Compound; Space group; Case; lab value; Method; Result
As2O3; C2, monoclinic; Pb atom occupying an As lattice site (PbAs), 1 in 12; undoped As2O3 (phase not stated): band gap 4.0 eV; HSE06+D3(BJ); "calculated widest gap near the Fermi level 3.967 eV; calculated gap between filled and empty levels 0.000 eV"
Nb2Ta4C3; P31m, trigonal; -; -; HSE06; density of states within about 0.4 eV of the Fermi level 0.209 states/eV per atom